Compound & Symmetry & Case & Method & Remark & Result \\
\hline
amorphous In-Ga-Zn oxide (In:Ga:Zn = 3:2:1) & - & O atom (bonded to 1 In, 1 Ga and 1 Zn; 3.47 Å from the defect) at interstitial H (charge +1; as a hydroxyl; nearest metals Ga at 2.4 Å, In at 2.6 Å, Ga at 2.7 Å, Ga at 2.7 Å and In at 3.2 Å) & LAK on r²SCAN geometries & such values missed their lab check; a learned potential made the glass & ¹⁷O NMR quadrupolar coupling parameter C_Q 4.28 MHz \\
Si0.5Ge0.5(100) passivated with OH on the Si end and H on the Ge end of every dimer, switching sides from one dimer to the next in the row & - & Cl atom (bonded to Hf; one of 4 alike) of intact adsorbed HfCl4, adsorption density 0.82 nm⁻² & HSE06 ΔSCF on r²SCAN+rVV10 geometries & not checked against measurements; one random arrangement of the alloy & Cl 2p3/2 binding energy shift relative to Cl bonded to Hf in gas-phase HfCl4 -2.03 eV \\
zinc-blende GaSb & F-43m & Si on Sb's site next to a vacancy of Sb, in its lowest form at each charge & HSE06 & not checked against measurements & hydrostatic strain-induced shift in formation energy for charge state q = 0 at ΔV/V = -1.5% -149 meV; hydrostatic strain-induced shift in formation energy for charge state q = 0 at ΔV/V = +1.5% 128 meV; strain-induced change in formation energy of the defect in charge state 0, most favourable orientation, (001) biaxial strain of -2% -407 meV; strain-induced change in formation energy of the defect in charge state 0, most favourable orientation, (001) biaxial strain of +2% 95 meV; strain-induced shift in formation energy for the lowest-energy defect orientation, uniaxial stress along [110], -1% strain, q = 0 -154 meV; strain-induced shift in formation energy for the lowest-energy defect orientation, uniaxial stress along [110], +1% strain, q = 0 13 meV \\
hydroxylated α-cristobalite SiO2(101) with 4.9 single silanols per nm² & - & etch step (*O)3Si(OH) + HF(g) + NH3(g) → (*O)3SiF + H2O(g) + NH3(g) (HF replacing OH, with NH3 as the proton's relay), simulation cell with a 1.63 nm² cross-section parallel to the surface & RPBE//r²SCAN+rVV10 & r2SCAN+rVV10 missed its lab check on barriers; a higher saddle may lie on the way; other bonds change too; the saddle covers only a later part of the step & reaction barrier with respect to the adsorbed reactant 1.19 eV; overall barrier height with desorption, max(E_j − E_i) for state j after state i 1.19 eV \\
hexagonal GaN & - & substitutional Au on the Ga site, charge -1, spin 1/2, about C3v symmetry, nucleus: N with 3 Ga at 1.92 Å and 1 Au at 2.15 Å, 2.15 Å from the atom with the most spin & DD-PBE0 on HSE06 geometries & - & a_iso(¹⁴N) 31.1 MHz; axial part b of the ¹⁴N hyperfine interaction (A∥ = a_iso + 2b) 15.6 MHz; ¹⁴N nuclear quadrupole coupling constant 2.07 MHz; Voronoi spin population of the atom 0.311 electrons \\
the aqueous cleavage of the Ti-O bond of Ti(OH)3-OTi(OH)3 (a cluster model of TiO2) by F⁻ & - & no further explicit waters, etchant at 1 mol/L, a path on which the metal first binds the new group & ωB97M-V/SMD//B3LYP-D4 & this method missed its lab check; the change with temperature is unreliable; the metal has fewer neighbors than in many solids, so may react far more easily than its film; the metal may hold too few waters; with so few waters the barrier may be far off; ωB97M-V's barriers on metals are below measured ones; forms with a further bridge, which can be much lower, were left out & ΔG‡ at 80 °C (maximum rise in G from the reactants or any prior minimum) 46.7 kJ mol⁻¹; log10 of the Eyring rate constant per bond (s⁻¹) at 80 °C and 1 M etchant 6.0 \\
non-crystalline Al2O3 on top of a single MoS2 monolayer & - & Al atom (bonded to 3 O at 1.68 to 1.92 Å and 1 F at 1.77 Å; bonded to the added F; 2.5 Å into the amorphous Al2O3 from the interface) at an O dangling bond (backed by two Al) with F in place of the O (charge 0; 2.0 Å into the amorphous Al2O3 from the interface) in a stack & HSE06 ΔSCF on HSE06+D3(BJ) geometries & atoms' shifts narrowly missed their lab check; one small model of the interface; the frozen core made Al's shifts 12% off in test molecules & Al 2p core-level shift (CLS) referenced to the same atom in the defect-free cell 0.30 eV \\
otherwise clean Si(111)-2×2 with adatoms & - & band of the Si-H stretch of SiH bonded to four Si (one mode per cell) at the reacting site before the step H* + H* → H2(g) (at an adatom and the nearest rest atom (Si-H and Ge-H)), cell covering 1.5 square nanometres & r²SCAN+rVV10 & - & ν̃_harm 2121 cm⁻¹; anharmonic frequency (Morse estimate) 2038 cm⁻¹; harmonic freq. (deuterated, H → D) 1527 cm⁻¹ \\
a single W adatom on Mo(110), with half a layer of O in threefold hollows (2×1) & - & including any reaction with the surface & RPBE & the same calculation in r2SCAN+rVV10 missed its lab check; it reacts with the surface, and a lower structure may well be missing & adatom adsorption energy vs. free atom, sign chosen so that positive means bound 5.44 eV \\
the gas-phase protolysis WOCl4 + PH3 → WO(PH2)Cl3 + HCl & - & - & PW6B95-D3(BJ)//ωB97X-D3(BJ) & the same calculation in ωB97M-V missed its lab check on activation energies & ΔH‡(298 K) relative to separated reactants on the singlet surface 65.8 kJ mol⁻¹ \\
HfC & Fm-3m & dissolved Si, rich limits set by the pure elements or spontaneous vacancies, ignoring other compounds & r2SCAN & this method missed its lab check; this route is in doubt & activation energy for Hf-vacancy-mediated diffusion at equilibrium under Hf-rich conditions, referenced to the most stable site 13.50 eV; equilibrium activation energy for diffusion by the Hf vacancy mechanism, relative to its most stable site (C-rich limit) 9.17 eV \\
Br in place of one Mo atom 1.7 Å below the Si-terminated hexagonal MoSi2(10-11) surface & - & Br relaxes off the site & RPBE on rescaled rev-vdW-DF2 geometries & the same calculation in rev-vdW-DF2 missed its lab check on pure metals; a host atom moved far off its site; metastable, as a structure with a displaced host atom lies lower; reference state: a host atom moved far off its site & impurity segregation energy, E(this site) − E(same site type 4.6 Å deep) -4.45 eV \\
loss of H⁺ and H2O from [Zr(C2H5NO2)(OH)2(H2O)4]²⁺ to give [Zr(C2H4NO2)(OH)2(H2O)3]⁺ in aqueous solution & - & ligand, in any protonation state: glycinate & ωB97M-V/SMD//B3LYP-D4 with 12 explicit outer waters plus a DLPNO-CCSD(T) correction found without them & the same calculation in ωB97M-V/SMD missed its lab check; the method's mean absolute error on like measurements is 1.9 log units & dissociation constant (pKa, 25 °C) -0.9 \\
tetragonal (P42/nmc) HfO2 with Al on 3.12% of the cation sites and P on 3.12% of the cation sites & - & stress-free, one quasi-random Hf30AlPO64 cell & PBEsol & the same calculation in r2SCAN+rVV10 missed its lab check; a more distorted form of the stress-free polar phase is lower; the tetragonal cell is distorted, and is tetragonal only on average & total energy relative to the ferroelectric orthorhombic phase (Pca21) -19.0 meV per formula unit \\
HfO2 in the polar orthorhombic Pca2_1 structure with La replacing 12.5% and Si replacing 6.25% of the cations, charge-balanced by vacancies on 3.12% of the O sites & - & unstressed, disorder represented by a single Hf26La4Si2O62 quasirandom cell & r²SCAN+rVV10 & not checked against measurements & lattice parameter a 5.260 angstrom; b-axis lattice parameter 5.105 angstrom; unit-cell parameter c 5.125 angstrom \\
interstitial C near the interface of amorphous Al2O3 on amorphous InGaZn4O7 & - & 3.5 Å into the amorphous InGaZn4O7 from interface 2, bonded to 3 O at charge +4, bonded to 1 In + 2 O at charge +2 & HISS & one site in one model; includes a wider rearrangement of the stack; not converged with the cell's size; the same calculation in HSE06 missed its lab check & Fermi level above the amorphous InGaZn4O7 VBM at which charge states +4 and +2 have equal formation energy 2.35 eV \\